Relaxed structures from a DFT study of the recoil ejection of Al2Cl6 from the surface of initially bare Al(111), then modified (added Cl: 14.5 per nm²)

They can include metastable forms, forms that only their symmetry keeps from distorting, and reference structures, such as a clean host or a free molecule. Many lattices were held, and may come from another functional. Learned potentials proposed many of the starting structures, and made any amorphous part.

A slab (60 Al and 12 Cl atoms), relaxed in r2SCAN with the first 24 atoms held:
72
Lattice="9.7696 0 0 -4.8848 8.4608 0 0 0 28.9" pbc="T T F"
Al 3.256 0 2
Al 8.141 0 2
Al 0.814 1.41 2
Al 5.699 1.41 2
Al -1.628 2.82 2
Al 3.256 2.82 2
Al 0.814 4.23 2
Al 5.699 4.23 2
Al -1.628 5.641 2
Al 3.256 5.641 2
Al -4.071 7.051 2
Al 0.814 7.051 2
Al 1.628 0 4.303
Al 6.513 0 4.303
Al -0.814 1.41 4.303
Al 4.071 1.41 4.303
Al 1.628 2.82 4.303
Al 6.513 2.82 4.303
Al -0.814 4.23 4.303
Al 4.071 4.23 4.303
Al -3.256 5.641 4.303
Al 1.628 5.641 4.303
Al -0.814 7.051 4.303
Al 4.071 7.051 4.303
Al 7.324 1.375 6.629
Al 4.867 2.793 6.647
Al -2.428 7.019 6.627
Al 4.857 8.454 6.624
Al 2.44 1.413 6.673
Al 0.004 2.817 6.677
Al 2.439 4.219 6.684
Al 7.334 4.213 6.667
Al 0.008 5.627 6.694
Al 4.847 5.614 6.653
Al 2.449 7.026 6.715
Al -0.006 8.436 6.683
Al 3.264 0.038 8.942
Al -4.064 7.064 8.904
Al 0.784 1.398 8.993
Al 5.712 1.394 8.981
Al 8.119 2.788 8.984
Al 5.66 4.21 8.978
Al -1.575 5.645 9.01
Al 3.244 2.843 9.106
Al 0.873 4.252 9.145
Al 0.826 7.065 9.125
Al 3.213 8.45 9.082
Al 3.253 5.649 9.157
Al 6.494 5.643 11.118
Al 4.136 1.351 11.297
Al 6.473 2.895 11.331
Al -0.785 4.151 11.336
Al -0.876 7.11 11.268
Al 4.133 7.075 11.267
Al 8.931 1.392 11.444
Al 1.599 2.66 11.36
Al -3.263 8.4 11.443
Cl -0.181 5.742 12.974
Cl 3.303 6.603 13.386
Cl 2.322 3.252 13.742
Cl 8.623 1.432 14.017
Cl 6.084 3.961 14.056
Cl -3.281 7.791 14.162
Cl 4.873 0.786 14.849
Al 4.44 7.976 14.777
Al 5.609 2.591 15.663
Al 1.884 3.431 15.906
Cl 0.819 5.178 16.287
Cl 3.951 3.709 16.747
Cl 3.888 7.389 16.679
Cl 1.176 1.657 16.756
Cl 7.095 2.473 17.119
